Calculated properties

At the DFT (PBE) level, Co2HfSi2 (I4/mmm, no. 139) (under -1.5% of biaxial strain in the (001) plane (on the ordered crystal's own axes)) shows a density of electronic states g(E) within roughly 0.4 eV on either side of the Fermi level of 0.535 states/eV per atom. At the PET-OMat-S (machine-learned potential) level, the (110) surface of RuCoSi2 (P4/mmm) (6.2 Å film) shows a γ_surf of 1.14 J/m².